amorphous SiO2 with 4.1 OH/nm², reaction O-H* + HfCp(OMe)3 → O-Hf(C5H5)(OMe)2* + MeOH (HfCp(OMe)3 = (cyclopentadienyl)trimethoxohafnium) at a full inhibitor layer of acetic acid (bound by AcOH + OH* → C2H3O2* + H2O; 3.4 per nm²), slab cell with a surface area of 1.45 nm² by r2SCAN+rVV10 (remark: not checked against measurements; one patch of a glass that a learned potential made; the slab has a lower form) -> ETS − E(separated reactants) -0.42 eV, barrier height measured from the adsorbed state 0.45 eV, transition-state energy difference between the inhibited and uninhibited surfaces (inhibited − uninhibited, each at its best site) 0.72 eV, reaction energy before product desorption, relative to the separated reactants -0.64 eV, E(separated products) − E(separated reactants) -0.27 eV